At the r2SCAN level, Pb4Cd2TeSe5 [C2] shows an energy of mixing from Pb2CdSe3 and Pb2CdTe3 in the Immm structure of 7.370 meV/atom. According to PBEsol, Pb₄Cd₂Te₃Se₃ [C2] (remark: doubtful: the cell and its end members may not have kept one structure) has an energy of mixing from Pb2CdSe3 and Pb2CdTe3 in the Immm structure of 13.11 meV/atom.